When the aqueous cleavage of the Si-Br bond of Si(SiH3)3-Br (a cluster model of silicon after a halogen's etch) by HF2⁻ (1 further explicit water, etchant at 1 mol/L, associative path) is calculated with LC-ωPBE-D3(BJ)/SMD//B3LYP-D4 (remark: this method missed its lab check; no saddle was found, so a constrained structure stands in for it; in ωB97M-V/SMD it lies below a neighboring minimum, so is no barrier from that side; with so few waters the separated reactants lie too high, so the etchant seems too reactive), the first transition-state free energy referenced to the reactants at infinite separation (silicon–fluorine bond formation, 25 °C) is 32.5 kJ mol⁻¹.
When Sb-substituted CdTe (F-43m, 6.25% Sb occupancy on the Te site, 9.0×10²⁰ cm⁻³) (neutral dopants in a periodic supercell, lattice constants fixed at the undoped r2SCAN+rVV10 values, without SOC) is calculated with LAK on r²SCAN geometries (remark: not checked against measurements), the mean energy of the Sb p level in the valence band above the valence band edge is -0.42 eV, the bottom of the Sb p level in the valence band (above the valence band edge) is -0.59 eV, the maximum energy of the Sb p level in the valence band, relative to the valence band maximum is -0.18 eV, the occupancy of the Sb-derived p level in the VB is 98 % and the share on Sb of the Sb p level in the valence band is 32 %.
When the point defect Zn_i in MgAl2O4 spinel (Fd-3m) is calculated with HSE06 (remark: a lower state may be missing; the host's gap may be too narrow; this method missed its lab check), the (0/+2) CTL above the VBM is 6.08 eV and the (0/+2) CTL below the CBM is 1.10 eV.
When initially bare NbN(100), after replacing 7.7 N per nm² by O (0.78 nm² cell) is calculated with r²SCAN+rVV10 (remark: a rebuilt layer, which a real surface needn't reach), the Bader charge state (average net charge) of newly added O attached to 2 Nb is -1.16 e and the r(O-Nb), average bond length for added O atoms bonded to 2 Nb is 1.943 Å.
We ran r2SCAN on Cl on O's site in amorphous Ga-Zn oxide (Ga:Zn = 5:1) (remark: a learned potential made the glass; not checked against measurements) and found that its RMS deviation of the O vacancy filling reaction energy from its site average (source ½Cl2, q = 0 unfilled and +1 filled, electron chemical potential at the CBM) is 0.65 eV.
We ran RPBE on r²SCAN geometries on Ti diffusion by exchange with a vacancy in trigonal V2N (P-31m) (at a V lattice site with a paired V vacancy, rich limits bounded by the pure elements or by spontaneously forming vacancies, no competing compounds included) (remark: the same calculation in r2SCAN missed its lab check; a lower path may be missing; diffusion in real samples may be far faster) and found that its Ea for diffusion, equilibrium cv, V-rich is 4.93 eV and its Ea for diffusion, equilibrium cv, N-rich is 3.66 eV.
When gaseous MgCp2(OH2) (name: aquabis(cyclopentadienyl)magnesium) is calculated with binary-encounter-Bethe (BEB) theory on G0W0 levels//ωB97X-D3(BJ) (remark: not checked against measurements), the electron-impact TICS at 8 eV is 0.106 Å², the electron-impact TICS at 10 eV is 1.70 Å², the electron-impact TICS at 12 eV is 3.42 Å², the electron-impact TICS at 15 eV is 6.98 Å², the electron-impact TICS at 20 eV is 13.3 Å² and the electron-impact TICS at 30 eV is 22.4 Å².
When gaseous ScO(OH) (name: hydroxooxoscandium) is calculated with G0W0@ωB97X-D3(BJ)//ωB97X-D3(BJ) (remark: not checked against measurements), the ionization energy of occupied level 7, counted from the highest, degenerate levels grouped is 38.2 eV.
We ran HSE06 on a regular Si-Si bond with an added O atom near the SiO2/Si(001) interface (0.2 Å into the a-SiO2 from interface 2) (remark: one site in one model; shallow levels aren't counted) and found that its most stable charge state over the full Si bandgap is 0.00 e.
We ran ωB97M-V//r²SCAN+rVV10 on the reaction Hf* + 4 F* + 2 HCl(g) → Hf vacancy + HfF2Cl2(g) + 2 HF(g) at a top Hf atom (originally bonded to 6 F; already out on the surface, 6.3 Å from its lattice site) on fluorinated m-HfO2(-111) with 18.3 F/nm² (reconstructed surface, 1.31 nm² cell) (remark: r2SCAN+rVV10 missed its lab check on which materials etch; the surface has many rebuilt forms, and lower ones may exist; the surface is metastable, as it has a lower form) and found that its overall reaction energy per atom removed is 2.95 eV.
When an O atom (neighbours Ga at 1.85 Å (which has 4 O), Ga at 1.88 Å (5 O), In at 2.21 Å (5 O); 3.9 Å from the defect) at an O vacancy (charge +2; the missing O was bonded to 2 In and 1 Ga; nearest metals In at 2.1 Å, In at 2.7 Å, Ga at 3.0 Å, Ga at 3.0 Å and Ga at 3.2 Å) in amorphous In-Ga-O with In:Ga = 1:1 is calculated with LAK with a full core hole on r²SCAN geometries (remark: such values missed their lab check; a learned potential made the glass; includes a lasting rearrangement of the glass), the change in oxygen K-edge X-ray absorption onset energy from that of the same atom without the defect is 0.12 eV and the O K-edge NEXAFS centroid shift referenced to the same atom without the defect is 0.27 eV.
When one Rh atom in Cu(110) (substitutional site, top surface layer) is calculated with rev-vdW-DF2 (remark: this method missed its lab check on pure metals), the ΔE_sub (Rh from Rh(s), Cu to Cu(s)) is 0.66 eV and the segregation energy relative to the equivalent site 3.7 Å below the surface (negative if this site is favored) is 0.71 eV.
We ran HSE06 on r²SCAN geometries on Zn2SnO4 (P4122), with 6.25% of O replaced by Cl (3.1 × 10^21 cm^-3) (periodic array of neutral dopants, site beside 3 Zn and 1 Sn, at the undoped r2SCAN lattice, no spin-orbit coupling) (remark: this method missed its lab check) and found that its height of the Fermi level above the valence band top is 4.985 eV, its upward shift of the absorption onset energy is 1.759 eV, its m*e,opt is 0.570 m₀ and its unscreened plasma frequency is 2.73 eV.
When Si on B's site at the perfect screw dislocation in BN (F-43m) (Burgers vector 1/2⟨110⟩, line along ⟨110⟩, lowest core structure found, one defect per 10.2 Å of line) is calculated with HSE06 on r²SCAN geometries (remark: the same calculation in r2SCAN missed its lab check in Si), the segregation energy to the dislocation with EF at VBM + 1.71 eV, sign chosen so that positive means attraction is 1.01 eV and the segregation energy to the dislocation with EF at VBM + 4.51 eV, sign chosen so that positive means attraction is 2.83 eV.
We ran optB88-vdW//rev-vdW-DF2 on dissociation of adsorbed CH4 into CH3* and H* on the Al/Ir-terminated (110) surface of IrAl at a CH3 precoverage of 7.8 nm⁻² (surface cell area 1.02 nm²) (remark: not checked against measurements) and found that its ΔE_rxn (species adsorbed separately) is 1.46 eV.
We ran B2GP-PLYP-D3(BJ)//ωB97X-D3(BJ) on the gas-phase dissociative electron attachment e⁻ + ZrCl3(dmae) → ZrCl2(dmae) + Cl⁻ (dmae: 2-dimethylaminoethoxo) (remark: not checked against measurements) and found that its thermochemical threshold Eth(0 K) is 1.51 eV.
We ran transition-state theory on rev-vdW-DF2//r²SCAN+rVV10 on the etch step (*C)CH3 + H(g) → *C• + CH4(g) (H• breaking the last C-C back bond; once the site has reacted with 2 H2) on diamond(100)-2×1 with two H per surface dimer, one on each atom (1.01 nm² surface cell) (remark: r2SCAN+rVV10 missed its lab check on barriers; semilocal DFT tends to lower or remove radicals' barriers) and found that its log10 of the pseudo-first-order rate constant in s⁻¹ per free site, from the gas at 1 Torr and 25 °C is 1.3, its log10 of the pseudo-first-order rate constant in s⁻¹ per free site, from the gas at 1 Torr and 250 °C is 3.1, its log10 of the pseudo-first-order rate constant in s⁻¹ per free site, from the gas at 1 Torr and 600 °C is 4.2 and its log10 of the surface reaction rate constant in s⁻¹ at 25 °C, from the adsorbed state is 6.4.
When C on Si's site with added F near the interface of nitrided SiO2 on the polar faces of 4H-SiC (5.8 Å into the 4H-SiC from interface 1, the Si face, (0001), of 4H-SiC against nitrided SiO2) is calculated with HISS (remark: one site in one model; a metastable level in HSE06; the same calculation in HSE06 missed its lab check), the thermodynamic charge-state transition energy (+1/0) measured from the valence band top of 4H-SiC is 2.29 eV and the thermodynamic charge-state transition energy (0/-1) measured from the valence band top of 4H-SiC is 2.03 eV.
We ran HSE06 ΔSCF on r²SCAN geometries on a hydroxyl's O at interstitial H (charge -1; with two electrons trapped on metals) in In-Ga-Zn oxide (amorphous, 1:1:4 metal atomic ratio) (remark: a learned potential made the glass; without the cell's charged background, about 0.2 eV higher per unit of positive charge; most sites may ionize in a larger cell; some sites aren't minima in HSE06; some sites include a lasting rearrangement of the glass; most sites are probably less stable than at charge +1) and found that its mean O 1s core-level binding-energy shift over the 7 sites bonded to 3 Zn (relative to the O mean in the defect-free film) is 1.13 eV.
When a Ga atom (bonded to 4 O; 2.57 Å from the defect) at interstitial H (charge -1; as a hydroxyl; nearest metals Zn at 2.4 Å, Ga at 2.5 Å, Zn at 2.6 Å, Ga at 2.6 Å and In at 3.1 Å) in In-Ga-Zn oxide (amorphous, 1:4:1 metal atomic ratio) is calculated with r2SCAN (remark: such values missed their lab check; a learned potential made the glass; metals trap two of the electrons, and in HSE06 such forms are almost never as stable as charge +1; includes a lasting rearrangement of the glass; the sign means little, as η is near 1), the ⁷¹Ga quadrupole coupling constant (C_Q) is 16.3 MHz and the asymmetry parameter η of the electric field gradient tensor is 0.91.
When the Mg_Zr-Ta_Zr associate in baddeleyite (ZrO2) (lowest-energy configuration for each charge state) is calculated with DD-r²SCAN (remark: the supercell may bias an open shell's anisotropy; not checked against measurements), the strain derivative of the defect formation energy, dE_f/dε, for biaxial tension in the (001) plane, q = -2, EF at the VBM is 5 meV/% and the formation energy strain slope, uniaxial tension ∥ [100], q = -2, EF − E_VBM = 0 is -79 meV/%.
We ran HSE06 on r²SCAN+rVV10 geometries on Pca2₁ ZrO2 with 3.12% Zn on cation sites, compensated by vacancies on 1.56% of O sites (Zr31ZnO63 SQS supercell, one configuration, matched to the polar phase's (001) plane at -2% biaxial strain, own lowest-energy orientation) (remark: not checked against measurements) and found that its calculated band gap (counting any defect levels) is 5.07 eV.
We ran RPBE//rev-vdW-DF2 on an adlayer of CO on the Al-terminated (110) surface of D0₂₃-type ZrAl3 (surface cell area 1.47 nm²) (remark: not checked against measurements; at best metastable in rev-vdW-DF2; a forced packing, past saturation) and found that its E_ads per adsorbate at 14.3 nm⁻² (average, negative = bound) is 0.01 eV and its E_ads per adsorbate at 16.3 nm⁻² (average, negative = bound) is 0.20 eV.
When a Hf atom (bonded to 2 N at 2.01 to 2.15 Å and 4 O at 2.08 to 2.25 Å; bonded to the added N; 2.2 Å into the amorphous HfO2 from the electrode's outer plane) at N on O's site (2.4 Å into the amorphous HfO2 from the electrode's outer plane) in a stack of amorphous HfO2 between TiN(001) electrodes is calculated with r²SCAN ΔSCF (remark: atoms' shifts narrowly missed their lab check; one small model of the interface; the stack has a lower, rebuilt form; includes a wider rearrangement of the stack; without the defect, a final state screened by an electron from the metal, up to 1 eV under the poorly screened one; a final state screened by an electron from the metal, up to 1 eV under the poorly screened one; the frozen core made Hf's shifts 21% too large in test molecules), the Hf 4f BE shift vs. the same atom without the defect is -1.66 eV.
When bond cleavage in adsorbed CH3CCH yielding CH2CCH* + H* on the Mo/Si termination of tetragonal MoSi2(110) is calculated with harmonic transition-state theory on rev-vdW-DF2 (remark: this method missed its lab check on barriers), the log10(k1/s⁻¹), forward step, T = 200 °C is 4.5, the log10(k1/s⁻¹), forward step, T = 300 °C is 6.0, the log10(k1/s⁻¹), forward step, T = 400 °C is 7.0, the log10 of the reverse rate coefficient in s⁻¹ per surface site at 300 °C, for unit coverages of the reacting species is 9.5 and the reactive sticking coefficient at 300 °C (log10) is 0.0.
When a freestanding 1.35-nm-diameter nanowire oriented along the [110] direction of cubic CoSi (P2_13) (longitudinal transport at 300 K, one 84-atom Co42Si42 unit per period, from projections onto atom-centered spheres) is calculated with r2SCAN (remark: magnetic here, unlike the bulk, perhaps spuriously; very sensitive to the Fermi level), the ballistic conductance fraction at undercoordinated sites is 62.0 %.
When the point defect Ni_Y in bixbyite Y2O3 (charge 0, spin 1/2, on the Y site with 6 O at a mean 2.28 Å, about Ci symmetry, nucleus: Ni with 4 O at 2.00 Å, part of the defect and with the most spin) is calculated with HSE06 (remark: not checked against measurements), the eQV_zz/h for ⁶¹Ni is -19.1 MHz and the ηQ is 0.05.
We ran rev-vdW-DF2 on CF2 adsorbed on Ir(100) and found that its minimum bond length from adsorbed-species carbon to surface iridium is 2.08 Å and its F–C bond length in the adsorbate is 1.36 Å.
We ran r2SCAN on substitutional B on the Ga site at the As-core 30° Shockley partial in cubic GaAs (F-43m) (Burgers vector 1/6⟨112⟩, line along ⟨110⟩, glide plane (111), core structure: glide set, with its core atoms paired along the line, one defect per 16.0 Å of line) and found that its dNN(B) at the dislocation core, q = 0 is 2.11 Å, its net atomic charge of B at the dislocation core from Löwdin population analysis, charge state 0 is -0.39 e, its core-centre distance of the minimum-energy site, charge 0 is 6.7 Å and its excess Voronoi cell volume in the defect-free core at its preferred segregation site (charge state 0) is -2.8 %.
When diffusion of the pair of substitutional Ta and a vacancy on Si sites along the (112)[1-10] symmetric tilt grain boundary in C11b WSi2 is calculated with r2SCAN (remark: not checked against measurements; may depend on the cell's width), the diffusion barrier along [1-10] is 3.34 eV, the lowest-direction migration energy relative to bulk is 1.92 eV and the migration barrier in the easiest direction minus the bulk's, plus the segregation energy is -0.91 eV.
We ran ωB97X-D3(BJ) on gaseous GeF(hmds)⁺ (doublet, cation of: (bis(trimethylsilyl)amido)fluorogermanium) and found that its ZPE correction is 6.298 eV.
When an O atom (bonded to 4 In; 2.52 Å from the defect) at an O vacancy holding one H (charge -1; as H on metal; the missing O was bonded to 4 In; nearest metals In at 1.9 Å, In at 2.2 Å, In at 2.4 Å, In at 2.4 Å and In at 3.4 Å) in amorphous In2O3 is calculated with HSE06 on r²SCAN geometries (remark: such values missed their lab check; a learned potential made the glass; it may ionize in a larger cell; metals trap two of the electrons, and in HSE06 such forms are almost never as stable as charge +1; includes a lasting rearrangement of the glass), the nuclear quadrupole coupling constant C_Q of ¹⁷O is 2.63 MHz.